First-principles data

4H-SiC in P63mc, B on Si's site next to interstitial O, 4H polytype, charge 0, spin 1/2, on the hexagonal site of Si, about C1 symmetry
functional: r2SCAN on HSE06 geometries
total spin population on the B atoms: 0.02 electrons
total spin population on the C atoms: 0.86 electrons
total spin population on the O atoms: 0.07 electrons
total spin population on the Si atoms: 0.05 electrons

BN in F-43m, vacancy of B next to a vacancy of N, charge -1, spin 1/2, about Cs symmetry
functional: DFT-HSE06
total spin population on the B atoms: -0.01 electrons
total spin population on the N atoms: 1.01 electrons

alpha-quartz silica in P3_221, (B_Si + Cu_i) complex, defect charge -1, electron spin 1/2, point symmetry ~C2
functional: PBEsol on HSE06 geometries
remark: this charge is never the stable one
total spin population on the B atoms: 0.00 electrons
total spin population on the Cu atoms: 0.33 electrons
total spin population on the O atoms: 0.47 electrons
total spin population on the Si atoms: 0.20 electrons

silicon, (B_Si + Zn_Si) complex, 0 charge state, S = 1/2, symmetry close to Cs
functional: r2SCAN on HSE06 geometries
remark: the ground state is unsure; probably depends on the cell's size
total spin population on the B atoms: 0.01 electrons
total spin population on the Si atoms: 0.89 electrons
total spin population on the Zn atoms: 0.10 electrons

monoclinic HfO2 in P21/c, interstitial B, charge +2, spin 1/2, about C1 symmetry
functional: DD-PBE0 on HSE06 geometries
remark: this charge is never the stable one
total spin population on the B atoms: 0.50 electrons
total spin population on the Hf atoms: 0.16 electrons
total spin population on the O atoms: 0.34 electrons

beta-silicon nitride, (B_Si + H_i) complex, defect charge -1, electron spin 1/2, point symmetry ~C1
functional: PBEsol on HSE06 geometries
remark: this charge is never the stable one
total spin population on the B atoms: 0.00 electrons
total spin population on the H atoms: 0.75 electrons
total spin population on the N atoms: 0.24 electrons
total spin population on the Si atoms: 0.01 electrons